[PBEsol ΔSCF on r2SCAN geometries] baddeleyite-type hafnium(IV) oxide, O-site C (C_O), charge -2, on the O site with 4 Hf at 2.14 to 2.25 Å, atom: C with 4 Hf at 2.10 to 2.15 Å and 2 O at 2.63 to 2.68 Å, part of the defect (remark: such values missed their lab check): core-level C 1s binding-energy shift (relative to interstitial C at charge +4) = -11.68 eV
[RPBE ΔSCF on r2SCAN+rVV10 geometries] bare Mo(110) surface, C atom (in C2H6Al; bonded to 3 H and Al) of reacted AlMe2Cl (split into C2H6Al (on Mo) and Cl (on Mo)), adsorption density 0.89 nm⁻² (remark: not checked against measurements; other products may be lower): core-level C 1s binding-energy shift (relative to C bonded to 3 H and Al in gaseous AlMe2Cl, after adding the adsorbate-free surface's work function) = -2.09 eV
[HSE06 ΔSCF on r2SCAN+rVV10 geometries] amorphous Al2O3 with 7.2 OH per nm², C atom (in C12H31N4W; bonded to 3 H and C; one of 6 alike) of reacted W(NtBu)2(NMe2)2 (turned into C12H31N4W (with H from the slab, on O)), coverage 0.45 per nm² (remark: not checked against measurements; one small patch, and a learned potential made the glass; the surface is metastable, as it has a lower form; other products may be lower): core-level C 1s binding-energy shift (relative to C bonded to 3 H and C in gaseous W(NtBu)2(NMe2)2) = 0.39 eV
[HSE06 ΔSCF on r2SCAN+rVV10 geometries] a-SiO2 (4.1 OH/nm²), C atom (in a molecule with no bond to the surface; bonded to 3 H and N; one of 2 alike) of intact adsorbed SiMe3(NMe2), adsorption density 0.69 nm⁻² (remark: not checked against measurements; one small patch, and a learned potential made the glass; the surface is metastable, as it has a lower form): core-level C 1s binding-energy shift (relative to C bonded to 3 H and N in gaseous SiMe3(NMe2)) = 0.19 eV
[r2SCAN ΔSCF on r2SCAN+rVV10 geometries] bare Rh(111) surface, C atom (in CH3Zn; bonded to 3 H and Zn) of reacted ZnMe2 (split into CH3Zn (on Rh) and CH3 (on Rh)), adsorption density 1.01 nm⁻² (remark: not checked against measurements; other products may be lower; a charge-transfer final state, so the main line may lie higher): core-level C 1s binding-energy shift (relative to C bonded to 3 H and Zn in gaseous ZnMe2, after adding the adsorbate-free surface's work function) = -1.62 eV, final-state (screening) part of the C 1s shift (relative to C bonded to 3 H and Zn in gaseous ZnMe2, after adding the adsorbate-free surface's work function) = -2.24 eV
[HSE06 ΔSCF on r2SCAN+rVV10 geometries] clean (100) surface of silicon with p(2×2) ordering of buckled dimers, C atom (in C3H9Si; bonded to 3 H and Si; one of 3 alike) of reacted SiMe3F (split into C3H9Si (on Si) and F (on Si)), adsorption density 0.85 nm⁻² (remark: not checked against measurements; other products may be lower): core-level C 1s binding-energy shift (relative to C bonded to 3 H and Si in gaseous SiMe3F) = -1.09 eV
[PBEsol ΔSCF on r2SCAN+rVV10 geometries] bare Co(0001) surface, C atom (in CH3; bonded to 3 H, and to 3 Co of the surface) of the adsorbed product of the step SiMe3* → SiMe2* + Me* (earlier: SiMe3(NMe2) dissociates at its bond to NMe2), adsorption density 1.19 nm⁻² (remark: not checked against measurements; the product may have lower forms): core-level C 1s binding-energy shift (relative to C bonded to 3 H and Si in gaseous SiMe3(NMe2), after adding the adsorbate-free surface's work function) = -0.63 eV
[PBEsol ΔSCF on r2SCAN+rVV10 geometries] pristine CoSi2(111) terminated by a complete Si–Co–Si triple layer, C atom (bonded to 3 H and C; one of 2 alike) of intact adsorbed AlMe2(OiPr), adsorption density 0.91 nm⁻² (remark: not checked against measurements; at best metastable, as a reacted form is lower): core-level C 1s binding-energy shift (relative to C bonded to 3 H and C in gaseous AlMe2(OiPr), after adding the adsorbate-free surface's work function) = -0.46 eV
[PBEsol ΔSCF on r2SCAN+rVV10 geometries] H/Ru(0001) (1 ML, fcc hollow), C atom (bonded to H and 2 N; C-N 1.32 to 1.34 Å) of intact adsorbed 1,2,4-triazole, adsorption density 0.99 nm⁻² (remark: not checked against measurements; a charge-transfer final state, so the main line may lie higher): core-level C 1s binding-energy shift (relative to C bonded to H and 2 N in gaseous triazole, 1.32 and 1.34 Å from its heavy neighbours, after adding the adsorbate-free surface's work function) = -1.39 eV
[PBEsol ΔSCF on r2SCAN+rVV10 geometries] hydroxylated (-111) face of monoclinic-phase ZrO2 bearing 4.5 bridging OH groups per square nanometer, C atom (bonded to 3 F and C; one of 2 alike) of intact adsorbed hexafluoroacetylacetone (enol), adsorption density 0.75 nm⁻² (remark: not checked against measurements; at best metastable, as a reacted form is lower; a bond of the surface opens): core-level C 1s binding-energy shift (relative to C bonded to 3 F and C in gaseous Hhfac, 1.34, 1.34, 1.34 and 1.52 Å from its heavy neighbours) = -2.24 eV
[RPBE ΔSCF on r2SCAN+rVV10 geometries] pristine (010) facet of Pnma NiSi (smallest lattice constant b), C atom (in CH3In; bonded to 3 H and In) of reacted InMe3 (split into CH3In (on Ni and Si) and 2 × CH3 (on Si)), adsorption density 0.89 nm⁻² (remark: not checked against measurements; the thin slab distorts; the surface is metastable, as it has a lower form; other products may be lower): core-level C 1s binding-energy shift (relative to C bonded to 3 H and In in gaseous InMe3, after adding the adsorbate-free surface's work function) = -1.10 eV
[HSE06 ΔSCF on r2SCAN+rVV10 geometries] (0001) face of beta-Si3N4 bearing 6.0 NH2 and 6.0 NH species per square nanometre, C atom (in C12H27HfO3; bonded to O and 3 C; one of 3 alike) of the adsorbed product of the step N-H* + Hf(OtBu)4 → N-Hf(OtBu)3* + tBuOH, adsorption density 0.67 nm⁻² (remark: not checked against measurements; the product may have lower forms): core-level C 1s binding-energy shift (relative to C bonded to O and 3 C in gaseous Hf(OtBu)4) = -1.11 eV